First-principles data

Ca3Ga2O6 (I4/mmm), at 9 GPa by GGA-PBEsol (remark: doubtful: two programs disagree under PBEsol) => signed birefringence (n_ε − n_ω) -0.037
CaAg2As2 (I4/mmm) by GGA-PBEsol => V/N 20.5 Å3/atom
YAgS2 (P2/m) by r²SCAN (remark: without LO-TO splitting) => ω_max(Γ) 318 cm⁻¹
Cs2RbAsF6 (Fm-3m), -0.8% uniaxial strain along [110] by GGA-PBEsol (remark: without LO-TO splitting) => ω_max(Γ) 473 cm⁻¹